orthorhombic cesium lanthanum cadmium selenide CsLaCdSe₃ [Cmcm] | PET-MAD-S 1.6+D3(BJ) (machine-learned potential) | lowest optical phonon at the zone centre (negative if imaginary): 31.94 cm⁻¹
tetragonal Cr-Rh compound CrRh₄ [I4/m], (001) biaxial strain, ε = -3% | MACE-MPA-0 (machine-learned potential) | energy relative to the unstrained cell: 34.50 meV/atom | mean in-plane stress, positive in tension: -14.12 GPa
orthorhombic ordered Sn₀.₂₅Ge₀.₇₅S [Pmmm] | PBEsol | lattice constant a: 3.842 Å | lattice constant b: 5.456 Å | lattice constant c: 7.719 Å | density: 4.770 g/cm³ | mean distance to the nearest neighbour: 2.685 Å
orthorhombic Ti-Pt-Ag compound TiPt₃Ag₂ [Cmmm] | LDA | volume: 15.0 Å³/atom
rhombohedral Se [R-3m], under an applied pressure of 2 GPa | r²SCAN+D3(BJ) | change in volume: -6.312 %
monoclinic lead zinc selenide Pb₅ZnSe₆ [C2/m] | evGW0@PBEsol | calculated smallest direct gap: 0.900 eV
tetragonal Y-Pt-Ni compound YPt₂Ni [P4/mmm] | BEEF-vdW | formation energy: -0.80 eV/atom
La2NiCuSi4 [Amm2], +1.2% biaxial strain in the (001) plane | PBEsol | density of states within about 0.2 eV of the Fermi level: 0.291 states/eV per atom | energy relative to the unstrained cell: 2.772 meV/atom | mean in-plane stress, positive in tension: 2.059 GPa